Task: estimate the PBEsol result for Nb4ZnAg2Al6Si3 (Pmm2, No. 25) (remark: doubtful: the cell and its end members may not have kept one structure).
Answer: energy of mixing from Nb4Zn3Al6Si3 and Nb4Ag3Al6Si3 in the Pmm2 structure -25.13 meV/atom